crystal, system, method, remark, result
Si/Ti-terminated TiSi(210) with one Ti atom 5.1 Å below the surface replaced by W, b < c < a setting, rev-vdW-DF2, this method missed its lab check on pure metals, W_Ti defect formation energy with chemical potentials from solid W and solid Ti 1.39 eV
stepped Mo(321) with one Mo atom at a depth of 4.0 Å replaced by Pd, -, RPBE on rescaled rev-vdW-DF2 geometries, the same calculation in rev-vdW-DF2 missed its lab check on pure metals, Pd_Mo defect formation energy with chemical potentials from solid Pd and solid Mo 0.84 eV